V_O near the SiO2/Si3N4 interface, at a depth of 1.5 Å in amorphous SiO2 from interface 1, 2-fold coordinated by Si
functional: HSE
remark: one site in one model; one charge is only metastable; includes a wider rearrangement of the stack; the carrier is trapped on other atoms nearby; this method missed its lab check
transition level above valence band of amorphous Si3N4 (+1/0): -1.01 eV
transition level below conduction band of amorphous Si3N4 (+1/0): 5.45 eV
transition level above valence band of amorphous SiO2 (+1/0): 1.40 eV
transition level below conduction band of amorphous SiO2 (+1/0): 6.07 eV